Relaxed structures from a DFT study of SiMe3(NMe2) adsorbed on bare zinc-blende ZnS(110)

They can include metastable forms and reference structures, such as a clean host or a free molecule. Learned potentials proposed many of the starting structures, and made any amorphous part.

A slab (C5H15NS30SiZn30), relaxed in r2SCAN+rVV10 with the first 24 atoms held:
82
Lattice="11.3905 0 0 0 10.7391 0 0 0 29" pbc="T T F"
S 1.899 3.935 5
S 5.695 3.935 5.001
S 9.492 3.935 5
S 1.899 9.304 5
S 5.695 9.304 5.001
S 9.492 9.304 5
Zn 0 5.002 5.55
Zn 3.797 5.002 5.551
Zn 7.594 5.002 5.551
Zn 0 10.371 5.551
Zn 3.797 10.371 5.551
Zn 7.594 10.371 5.551
S 0 1.351 7.039
S 3.797 1.351 7.039
S 7.594 1.351 7.039
Zn 1.899 2.704 6.959
Zn 5.695 2.704 6.959
Zn 9.492 2.704 6.959
S 0 6.721 7.039
S 3.797 6.72 7.039
S 7.594 6.72 7.039
Zn 1.899 8.074 6.959
Zn 5.695 8.073 6.959
Zn 9.492 8.074 6.959
Zn -0.001 0.018 8.94
Zn 7.588 0.019 8.94
S 1.903 3.973 8.946
S 5.692 3.977 8.946
S 9.498 3.987 8.935
Zn 0.009 5.348 8.917
Zn 3.794 5.338 8.907
Zn 7.596 5.34 8.913
S 1.902 9.409 8.909
S 5.688 9.408 8.902
S 9.487 9.399 8.922
Zn 3.794 0.049 9.013
S 0.007 1.36 10.85
S 3.794 6.739 10.754
S 7.6 6.726 10.768
S 0 6.757 10.762
Zn 1.92 8.105 10.848
Zn 5.689 8.076 10.816
S 7.581 1.356 10.855
Zn 1.94 2.682 10.94
Zn 5.644 2.679 10.928
Zn 9.487 2.699 10.915
Zn 9.489 8.083 10.872
S 3.796 1.274 11.007
Zn 7.587 5.043 12.273
Zn 3.777 5.07 12.266
Zn 11.335 5.072 12.254
Zn 0.013 10.345 12.289
Zn 7.606 10.322 12.277
S 5.675 4.011 12.845
S 1.855 4.052 12.821
S 1.885 9.245 12.827
S 5.762 9.178 12.799
Zn 3.848 10.444 12.841
S 9.473 3.972 12.857
S 9.51 9.284 12.857
H 3.65 2.457 14.084
H 5.804 1.444 14.175
H 2.187 1.553 14.488
N 4.008 0.516 14.815
C 3.21 1.762 14.796
H 3.543 7.983 14.906
C 5.43 0.881 15.033
H 6.033 10.721 15.159
H 1.073 9.954 15.356
H 5.102 8.346 15.647
H 3.193 2.254 15.777
C 4.022 8.403 15.791
H 5.537 1.515 15.919
Si 3.439 10.134 16.13
C 1.586 10.233 16.276
H 1.249 0.487 16.582
H 3.762 7.776 16.648
H 1.271 9.529 17.052
C 4.178 10.735 17.741
H 5.258 10.59 17.792
H 3.968 1.051 17.932
H 3.732 10.165 18.56

A slab (C5H15NS30SiZn30), relaxed in r2SCAN+rVV10 with the first 24 atoms held:
82
Lattice="11.3905 0 0 0 10.7391 0 0 0 29" pbc="T T F"
S 1.899 3.935 5
S 5.695 3.935 5.001
S 9.492 3.935 5
S 1.899 9.304 5
S 5.695 9.304 5.001
S 9.492 9.304 5
Zn 0 5.002 5.55
Zn 3.797 5.002 5.551
Zn 7.594 5.002 5.551
Zn 0 10.371 5.551
Zn 3.797 10.371 5.551
Zn 7.594 10.371 5.551
S 0 1.351 7.039
S 3.797 1.351 7.039
S 7.594 1.351 7.039
Zn 1.899 2.704 6.959
Zn 5.695 2.704 6.959
Zn 9.492 2.704 6.959
S 0 6.721 7.039
S 3.797 6.72 7.039
S 7.594 6.72 7.039
Zn 1.899 8.074 6.959
Zn 5.695 8.073 6.959
Zn 9.492 8.074 6.959
Zn 0.005 0.015 8.935
Zn 7.595 0.021 8.942
S 1.902 3.979 8.943
S 5.69 3.969 8.95
S 9.485 3.986 8.938
Zn 3.802 5.336 8.903
Zn 7.583 5.348 8.92
Zn 11.386 5.34 8.911
S 1.907 9.408 8.904
S 5.693 9.414 8.906
S 9.495 9.399 8.921
Zn 3.799 0.052 9.018
S 3.807 6.748 10.739
S 0.017 1.349 10.844
S 11.383 6.73 10.764
S 7.592 6.756 10.766
Zn 1.908 8.075 10.817
Zn 5.677 8.117 10.848
S 7.586 1.357 10.857
Zn 1.95 2.683 10.921
Zn 5.65 2.676 10.945
Zn 9.501 2.691 10.916
Zn 9.494 8.084 10.87
S 3.79 1.269 11.022
Zn 0.005 5.048 12.267
Zn 3.833 5.086 12.251
Zn 7.65 5.068 12.257
Zn 7.572 10.337 12.298
Zn 11.384 10.341 12.308
S 1.932 4.038 12.827
S 5.736 4.05 12.826
S 1.831 9.157 12.813
S 5.697 9.243 12.832
S 9.516 3.97 12.858
S 9.474 9.282 12.854
Zn 3.721 10.44 12.872
H 1.143 1.458 13.658
H 5.244 1.694 14.211
H 3.652 2.461 14.276
H 11.327 0.522 14.593
C 0.769 1.233 14.658
C 4.324 1.774 14.793
N 3.696 0.439 14.915
H 0.361 2.171 15.042
H 5.609 10.366 15.304
H 1.66 8.838 15.625
H 4.272 9.279 15.674
C 4.601 10.316 15.714
Si 2.098 0.542 15.776
H 4.58 2.196 15.771
C 1.645 9.593 16.413
H 0.625 9.638 16.805
H 4.638 10.647 16.759
H 2.452 2.74 16.9
C 2.308 1.708 17.224
H 2.295 9.268 17.227
H 1.392 1.68 17.821
H 3.134 1.438 17.884

A slab (C5H15NS30SiZn30), relaxed in r2SCAN+rVV10 with the first 24 atoms held:
82
Lattice="11.3905 0 0 0 10.7391 0 0 0 29" pbc="T T F"
S 1.899 3.935 5
S 5.695 3.935 5.001
S 9.492 3.935 5
S 1.899 9.304 5
S 5.695 9.304 5.001
S 9.492 9.304 5
Zn 0 5.002 5.55
Zn 3.797 5.002 5.551
Zn 7.594 5.002 5.551
Zn 0 10.371 5.551
Zn 3.797 10.371 5.551
Zn 7.594 10.371 5.551
S 0 1.351 7.039
S 3.797 1.351 7.039
S 7.594 1.351 7.039
Zn 1.899 2.704 6.959
Zn 5.695 2.704 6.959
Zn 9.492 2.704 6.959
S 0 6.721 7.039
S 3.797 6.72 7.039
S 7.594 6.72 7.039
Zn 1.899 8.074 6.959
Zn 5.695 8.073 6.959
Zn 9.492 8.074 6.959
Zn -0.001 0.008 8.937
Zn 7.593 0.014 8.936
S 1.9 3.988 8.93
S 5.694 3.979 8.945
S 9.493 3.994 8.936
Zn 3.8 5.343 8.907
Zn 0 5.356 8.919
Zn 7.591 5.354 8.925
S 1.904 9.402 8.91
S 5.691 9.405 8.906
S 9.488 9.389 8.927
Zn 3.796 0.04 9.009
S 0.007 1.348 10.844
S 7.589 1.36 10.842
S 3.804 6.736 10.759
S 7.588 6.735 10.794
S 0 6.751 10.774
Zn 5.677 8.102 10.845
Zn 1.931 2.682 10.895
Zn 5.653 2.672 10.92
Zn 9.497 2.696 10.909
Zn 1.924 8.097 10.851
Zn 9.488 8.082 10.887
S 3.788 1.288 10.991
Zn 7.603 5.03 12.278
Zn 11.362 5.05 12.252
Zn 3.806 5.051 12.251
Zn 0.012 10.35 12.322
Zn 7.598 10.348 12.288
S 1.888 4.019 12.794
S 5.694 3.983 12.847
S 1.883 9.229 12.823
S 5.714 9.265 12.802
S 9.493 3.961 12.86
S 9.493 9.294 12.865
Zn 3.779 10.545 12.87
H 1.112 1.483 13.802
H 5.452 1.725 14.76
H 3.816 3.431 14.828
C 1.016 1.243 14.863
H 5.973 0.043 14.996
H 0.615 0.233 14.984
N 3.879 0.314 15.009
H 4.398 8.997 15.114
C 5.251 0.802 15.303
H 0.294 1.948 15.283
H 2.712 9.348 15.515
C 3.736 9.701 15.621
Si 2.643 1.425 15.752
C 3.334 3.149 15.762
H 2.526 3.862 15.941
H 5.385 0.981 16.377
H 4.066 3.256 16.567
H 4.004 9.731 16.681
C 2.378 0.932 17.538
H 1.877 10.709 17.653
H 1.742 1.691 18.004
H 3.309 0.902 18.109

A slab (C5H15NS30SiZn30), relaxed in r2SCAN+rVV10 with the first 24 atoms held:
82
Lattice="11.3905 0 0 0 10.7391 0 0 0 29" pbc="T T F"
S 1.899 3.935 5
S 5.695 3.935 5.001
S 9.492 3.935 5
S 1.899 9.304 5
S 5.695 9.304 5.001
S 9.492 9.304 5
Zn 0 5.002 5.55
Zn 3.797 5.002 5.551
Zn 7.594 5.002 5.551
Zn 0 10.371 5.551
Zn 3.797 10.371 5.551
Zn 7.594 10.371 5.551
S 0 1.351 7.039
S 3.797 1.351 7.039
S 7.594 1.351 7.039
Zn 1.899 2.704 6.959
Zn 5.695 2.704 6.959
Zn 9.492 2.704 6.959
S 0 6.721 7.039
S 3.797 6.72 7.039
S 7.594 6.72 7.039
Zn 1.899 8.074 6.959
Zn 5.695 8.073 6.959
Zn 9.492 8.074 6.959
S 1.9 4.007 8.932
S 5.692 4.008 8.93
S 9.49 4.01 8.921
Zn 0 5.367 8.936
Zn 3.796 5.372 8.935
Zn 7.591 5.37 8.942
S 1.899 9.369 8.935
S 5.691 9.368 8.937
S 9.491 9.374 8.927
Zn 0.003 10.734 8.926
Zn 3.795 10.738 8.933
Zn 7.588 10.733 8.927
S 0.001 1.362 10.806
S 3.792 1.357 10.822
S 7.587 1.359 10.808
S 3.795 6.72 10.837
S 7.592 6.712 10.84
S 11.386 6.711 10.832
Zn 1.893 2.719 10.909
Zn 5.694 2.715 10.902
Zn 9.488 2.714 10.884
Zn 1.889 8.064 10.905
Zn 5.7 8.067 10.91
Zn 9.49 8.062 10.884
Zn 3.791 4.995 12.32
Zn 0.01 10.388 12.283
Zn 3.792 10.379 12.302
Zn 7.578 10.389 12.291
Zn 7.589 5.072 12.441
Zn 11.38 5.054 12.412
S 9.487 3.907 12.839
S 9.49 9.334 12.826
S 1.894 3.933 12.875
S 5.686 3.925 12.863
S 1.894 9.309 12.863
S 5.691 9.314 12.868
H 8.301 6.846 13.936
H 11.208 6.396 14.063
H 7.64 5.391 14.79
C 7.787 6.475 14.833
H 6.811 6.962 14.885
H 11.103 7.928 14.929
C 11.335 6.873 15.075
H 1.008 6.775 15.318
H 10.829 4.25 15.485
H 9.317 9.225 15.732
N 10.506 6.269 16.074
Si 8.886 6.845 16.326
C 10.906 4.904 16.366
C 8.922 8.688 16.596
H 0.558 4.882 16.703
H 7.907 9.057 16.767
H 10.287 4.482 17.157
H 9.528 8.946 17.467
H 7.995 4.912 17.629
C 8.167 5.975 17.81
H 7.201 6.421 18.059
H 8.813 6.072 18.684
